Calculated properties

r2SCAN run on Ta2AlC (P63/mmc), H bound to the C vacancy, hydrogen absorbed from gaseous H2 at a site bordered by 6 Ta, counting the cost of creating the vacancy by moving one C to its elemental phase (remark: not checked against measurements) finished: solution energy (without zero-point energy) = 1.64 eV, solution energy (with zero-point energy) = 1.64 eV
detailed balance with unit sticking on optB88-vdW//rev-vdW-DF2 run on Br atom adsorbed on the Al/Sc-terminated (111) surface of Al3Sc (remark: the same calculation in rev-vdW-DF2 missed its lab check on binding energies) finished: log10 of the desorption rate constant in s⁻¹ (200 °C) = -23.6, log10 of the desorption rate constant in s⁻¹ (300 °C) = -17.0, log10 of the desorption rate constant in s⁻¹ (400 °C) = -12.5
r2SCAN run on fluorite-type CoSi2 (Fm-3m), Mg_Co (remark: not checked against measurements) finished: relaxation volume = 14.9 Å³, slope of the formation energy with tensile biaxial strain in the (001) plane = -146 meV/%, slope of the formation energy with tensile strain under uniaxial stress along [100] = -46 meV/%
scalar-relativistic MP2 run on an isolated pair of neutral He and Kr atoms, lowest electronic state found, relative to the separate atoms (remark: the same calculation in r2SCAN missed its lab check on noble gases' repulsion below 80 eV; less sure, as one determinant describes the pair poorly) finished: interaction energy (0.9 Å apart) = 34.98 eV